First-principles data

At the DFT (r2SCAN) level, LaCaON (P4/mmm, #123) shows a V_zz(N) of 2.32 ×10²¹ V/m², an asymmetry parameter of the electric field gradient at N of 0.00, a N quadrupolar coupling magnitude of 1.15 MHz and a highest-frequency N NQR line of 0.861 MHz.
According to DFT (r2SCAN), Sr2AuSn3 (Fmmm) has a ρ of 6.56 g/cm3.
According to DFT (r2SCAN), Y₄SnCBi (Cmcm, #63) has a reflectivity at 450 nm of 39 %, a reflectivity at 550 nm of 41 %, a reflectivity at 633 nm of 39 % and a reflectivity at 650 nm of 39 %.
At the DFT (r2SCAN) level, AgAu₂Ge (Fm3̄m, #225) shows an electronic density of states N(E_F) with SO coupling of 0.17 per eV per atom.